Computed values

At the r²SCAN+rVV10 level, Hf0.5Zr0.5O2:La (Pca2₁, 6.25% cation-site substitution, 1.56% of O sites vacant for charge balance) (lattice-matched to the polar phase's (001) plane under -1% biaxial strain, own minimum-energy orientation, cation disorder from a single Hf15Zr15La2O63 SQS) shows a mean atomic charge of La from Bader analysis of 2.13 e, a mean atomic charge of Hf from Bader analysis of 2.72 e, a mean atomic charge of Zr from Bader analysis of 2.68 e and a mean atomic charge of O from Bader analysis of -1.35 e. At the r²SCAN+rVV10 level, polar orthorhombic (Pca21) HfO2 with La on 6.25% of the cation sites and compensating vacancies on 1.56% of the O sites ((111) film at -3% biaxial strain, one quasi-random Hf30La2O63 cell) shows a mean atomic charge of La from Bader analysis of 2.14 e, a mean atomic charge of Hf from Bader analysis of 2.72 e and a mean atomic charge of O from Bader analysis of -1.36 e.